Computed values

O vacancy near an interface of the Hf0.5Zr0.5O2/SiO2/Si(001) stack, 0.1 Å into the amorphous Hf0.5Zr0.5O2 from interface 3, the second interface of SiO2 with Hf0.5Zr0.5O2, at a site bonded to 1 Si + 1 Zr by HSE06 hybrid DFT (remark: one site in one model; a lower structure may be missing; this method missed its lab check) → effective correlation energy U_eff at charge state +1 -1.63 eV
gaseous MgEt(OH)⁺, doublet, cation of: ethyl(hydroxo)magnesium by ωB97X-D3(BJ) → Mg partial atomic charge (Hirshfeld) 0.90 e, net Hirshfeld charge on the Et ligand 0.42 e, Hirshfeld partial charge of the OH fragment -0.33 e, Hirshfeld spin population ρ_spin(Mg) 0.13, Hirshfeld spin population on the ethyl ligand 0.86, Hirshfeld ρs(OH ligand) 0.01
defective monoclinic Hf0.5Zr0.5O2 (P21/c) containing non-charge-compensated O vacancies, 1.56% of O sites, stress-free, one quasi-random Hf16Zr16O63 cell by HSE06 on r2SCAN+rVV10 geometries (remark: not checked against measurements) → energy above the polar orthorhombic phase (Pca2_1) -59.3 meV per formula unit
2H-WS2 (P63/mmc) with Nb on 3.12% of the W sites (5.7×10²⁰ cm⁻³), bulk layered crystal, periodic array of neutral dopants, at the undoped r2SCAN+rVV10 lattice, no spin-orbit coupling by r2SCAN on r2SCAN+rVV10 geometries (remark: not checked against measurements) → rigid-band Fermi energy measured downward from the valence band edge of the dopant-free host at matched hole density 0.357 eV, rigid-band density of states at the Fermi level of the undoped host at the same hole concentration 2.6e+21 per eV per cm³
Si(100)-(2×1), with one OH and one H on each dimer, and every OH on the same side of the row, reaction OH* + BuSH → SBu* + H2O (BuSH = butanethiol), 1.18 nm² cell by r2SCAN+rVV10 (remark: this method missed its lab check on barriers) → activation barrier relative to the adsorbed state 1.07 eV, transition-state energy relative to the separated reactants 0.42 eV
amorphous InGaZnO4 with 6.9 OH per nm², O atom (bonded to H and C, and to Ga of the surface; donating an H bond to O) of intact adsorbed iPrOH, coverage 0.86 per nm² by r2SCAN ΔSCF on r2SCAN+rVV10 geometries (remark: not checked against measurements; one small patch, and a learned potential made the glass; the surface is metastable, as it has a lower form) → core-level O 1s binding-energy shift (relative to O bonded to H and C in gaseous iPrOH) -0.65 eV, initial-state part of the O 1s shift (relative to O bonded to H and C in gaseous iPrOH) 1.18 eV, final-state (screening) part of the O 1s shift (relative to O bonded to H and C in gaseous iPrOH) -1.83 eV
Ru (0001), bare, (cyclopentadienyl)tris(dimethylamido)hafnium adsorbed on a full inhibitor layer of butanal (bound by butanal → C4H7O* + ½ H2; 3.8 per nm²), less one molecule per cell,, 1.57 nm² cell by r2SCAN+rVV10 (remark: the inhibitors move aside, over an unknown barrier) → nearest-neighbour distance from the molecule's H to surface Ru 2.04 Å, Δz of the precursor's Hf from the undisturbed layer's top heavy atom, positive above it 1.5 Å, Bader charge of the adsorbate 0.10 e
SiOCH, modeled as methylated amorphous SiO2 with 2.8 Si-CH3 and 1.4 OH per nm², reaction [C5H9O2]* + Ru(tmm)(CO)3 → [C5H9O2]Ru(tmm)(CO)2* + CO (Ru(tmm)(CO)3 = tricarbonyl(trimethylenemethane)ruthenium) at a full inhibitor layer of pivalic acid (bound by tBuCOOH + OH* → C5H9O2* + H2O; 0.7 per nm²), 1.45 nm² cell by r2SCAN+rVV10 (remark: an unconfirmed saddle; one patch of a glass that a learned potential made; the slab may have a lower form) → d(Ru–O) of the reacting pair at the TS 2.85 Å, d(Ru–C) of the reacting pair at the TS 3.04 Å
antiparallel bilayer of GaSe in AbbA BaaB stacking, sites lettered from the bottom, anions in capitals by rev-vdW-DF2 with spin-orbit coupling (remark: not checked against measurements) → theoretical electronic band gap 1.37 eV
4H-CSi, vacancy-H pair (V_C–H_i), 4H polytype, charge 0, spin 1/2, on the quasi-cubic site of C, about Cs symmetry, nucleus: Si with 1 H at 1.75 Å and 3 C at 1.87 to 1.90 Å, with the most spin by HSE06 hybrid DFT → local spin population from Voronoi analysis 0.273 electrons, atomic s spin population ρs (PAW sphere) 0.042 electrons, p-orbital spin population in the atom's PAW sphere 0.135 electrons, d-orbital spin population in the atom's PAW sphere 0.004 electrons
beta-N4Si3, Mn on the Si site, charge +1, spin 1, about Cs symmetry, nucleus: Mn with 4 N at 1.74 to 1.78 Å, part of the defect and with the most spin by r2SCAN on HSE06 geometries (remark: not checked against measurements) → nuclear quadrupole coupling constant of ⁵⁵Mn -22.7 MHz
I2(a) → 2 I(a) on IrSi(011) (Si termination, b < a < c) by harmonic transition-state theory on optB88-vdW//rev-vdW-DF2 (remark: the same calculation in rev-vdW-DF2 missed its lab check on barriers; the saddle is mainly another motion than the bond's breaking) → log10 of the forward rate constant in s⁻¹ at 200 °C 12.2, log10 of the forward rate constant in s⁻¹ at 300 °C 12.2, log10 of the forward rate constant in s⁻¹ at 400 °C 12.2, log10 of the reverse rate constant in s⁻¹ at 300 °C, per site at unit coverages -3.7, log10 of the reactive uptake coefficient per gas-surface collision at T = 300 °C 0.0